DFT results

- Ta substituting for Al at the Σ9 (221)[1-10] symmetric tilt grain boundary in CsCl-type NiAl, 4.06 solute atoms per nm²: r2SCAN meta-GGA (remark: a lower structure may exist) shortest Ta-Ni contact 2.46 angstrom, shortest Ta-Al contact 2.75 angstrom, tantalum solute charge by Bader partitioning 1.02 e, normal expansion relative to the clean grain boundary 0.02 angstrom